Calculated properties

formula  symmetry  case  functional  remark  result
oxygen interstitial close to the amorphous Al2O3/amorphous SiO2 interface  -  at a depth of 4.7 Å in amorphous Al2O3 from interface 1, bonded to 2 Al + 1 O for q = +1 and to 3 Al for q = -2  HSE06  one site in one model; the defect moves or rebonds away from this site; its depth differs with its charge  total spin moment in charge state -2 0.00 μ_B; closest-neighbor bond length of the O atom, to Al, charge state -2 1.811 Å; IAO atomic charge of O for the defect in charge state -2 -0.91 e
O_i near the Al2O3/In0.5Ga0.5As(001) interface with As termination  -  8.6 Å into the In0.5Ga0.5As from interface 1, the upper As-terminated (001) face of In0.5Ga0.5As against Al2O3, bonded to 1 As + 1 Ga at charge 0, bonded to 2 Ga + 2 In at charge -2  HISS  one site in one model; shallow levels aren't counted  stable charge state across the In0.5Ga0.5As band gap 0.00 e
GaAs  F-43m  S on As's site at the As core of the Frank partial of vacancy type, Burgers vector 1/3⟨111⟩, line along ⟨110⟩, fault plane (111), lowest core structure found, one defect per 16.0 Å of line  HSE06 on r²SCAN geometries  the same calculation in r2SCAN missed its lab check in Si; the clean core has a lower form, which was corrected for; includes the potential of a charged line, which depends on the cell  defect–dislocation interaction energy at defect charge q = +1, with attraction counted as positive 0.85 eV
SiHCl3 on Ni/Si-terminated NiSi(111) at an EtCp precoverage of 1.9 per nm²  -  1.54 nm² of surface per periodic cell  r²SCAN+rVV10//rev-vdW-DF2  the same calculation in rev-vdW-DF2 missed its lab check on clean surfaces; the clean surface's cell may differ in width  ΔE_ads relative to the clean surface (positive = weaker adsorption) -0.11 eV
silicon  -  complex of a substitutional N impurity and a substitutional Sn impurity, net magnetization 0 μB (q = +1), 1 μB (q = 0)  HSE06  such values missed their lab check  reorganization energy in charge state +1, from the optimized geometry of charge state 0 0.34 eV; Huang-Rhys parameter for charge state +1, from the relaxed geometry of charge state 0 12; effective phonon energy ħΩ in charge state +1, along the +1/0 configuration coordinate 28 meV; reorganization energy in charge state 0, from the optimized geometry of charge state +1 0.11 eV; Huang-Rhys parameter for charge state 0, from the relaxed geometry of charge state +1 6.1; effective phonon energy ħΩ in charge state 0, along the +1/0 configuration coordinate 18 meV
BH3* → BH2* + H* on Ir(111) precovered with 1.9 hfac nm⁻²  -  1.61 nm² cell, hfac: hexafluoroacetylacetonate  optB88-vdW//rev-vdW-DF2  the same calculation in rev-vdW-DF2 missed its lab check on clean surfaces' barriers; no saddle was found on the path  ΔE_max of the proposed path vs. adsorbed reactant 0.23 eV; E_max(proposed path) − E(separately adsorbed products) 0.19 eV
aluminum nitride  -  complex of a Sc atom occupying an Al lattice site and an interstitial H atom, charge 0, spin 1/2, about Cs symmetry, nucleus: N with 4 Al at 1.88 to 1.91 Å, 2.33 Å from the atom with the most spin  r²SCAN on HSE06 geometries  this charge is never the stable one; in a test radical the isotropic part was over 25% off the all-electron value  isotropic ¹⁴N hfcc 8.87 MHz; nitrogen-14 anisotropic hyperfine parameter (A∥ − a)/2 3.20 MHz
2H-molybdenum disulfide  P63/mmc, no. 194  complex of a C atom occupying a S lattice site and a Cl atom occupying a S lattice site, 2H, expt. lattice, q = 0, defect point group C_3v  RPBE  -  mean C–Mo distance (defect C to 3 Mo neighbours) 2.022 Å